Compound; Symmetry; Case; expt.; Functional; Remark; Result
NiRuMo2; I4/mmm; -; -; PET-OMat-S (machine-learned potential); -; "shear modulus (Hill average) 113.9 GPa; Young's modulus (Hill average) 297.4 GPa; elastic constant C11 331.4 GPa; elastic constant C12 235.9 GPa; elastic constant C13 190.8 GPa; elastic constant C33 391.7 GPa"
Ga2Ir2Ta2Zr; R-3m; -; -; PBEsol; -; "density of states within about 0.2 eV of the Fermi level 0.330 states/eV per atom; shear modulus (Hill average) 76.83 GPa; Young's modulus (Hill average) 199.7 GPa; elastic constant C11 310.4 GPa; elastic constant C12 145.9 GPa; elastic constant C13 102.1 GPa"
Ni3C; R-3c; Al substituting for Ni, 4.17% Al; -; OFR2; -; density of states within about 0.4 eV of the Fermi level 0.563 states/eV per atom
CdHg4Te5; Imm2; (100) surface, 9.2 Å film; bulk Hg0.8Cd0.2Te (alloy, F-43m): band gap 0.16 eV (298 K, optical absorption); HISS; doubtful: the cells may differ in a second way, such as a distortion that only some of them made, so their differences needn't come from the stated change; calculated smallest direct gap 1.668 eV
MnCoSe2; P-4m2; -; -; LDA; doubtful; "density of states within about 0.2 eV of the Fermi level 1.034 states/eV per atom; mean Fermi velocity 1.497 10⁵ m/s; spin polarisation near the Fermi level -38.15 %; largest spin moment on one atom 2.051 μB"
ZrCrCN; R3m; Va_N^{0} center, 28-atom supercell, referenced to the pure elements; -; HSE06; "not the ground state; doubtful: it includes the strain energy of another functional's geometry"; formation energy 2.2 eV
PuOF; P4/nmm; -; "a = 4.05, c = 5.72 Å (PbFCl type); PuOF (fcc, Fm-3m): density 9.76 g/cm³"; PBEsol; -; "lattice constant a 3.911 Å; lattice constant c 5.638 Å; density 10.74 g/cm³; mean distance to the nearest neighbour 2.376 Å; shortest distance between two atoms 2.293 Å"
La4PdSeSO; P-1; -; -; r²SCAN; -; calculated band gap 0.0 eV
Al2Sr2O5; Ima2; -; -; r²SCAN; -; electron effective mass 0.49 m_e
Sn3AsTe2; -; slab cut parallel to the (110) plane, thickness t ≈ 12 Å (ordered-cell indices), Hf substitution at the outermost Sn sites; -; HSE06; -; ionization potential 3.9 eV
(100) ScGdGe surface; I4/mmm; film thickness 6.3 Å; -; HSE06; -; calculated band gap 0.0 eV
(110) IrRu2Si3 surface; P4/mmm; film thickness 4.2 Å; -; PBEsol; -; surface energy 1.7 J/m2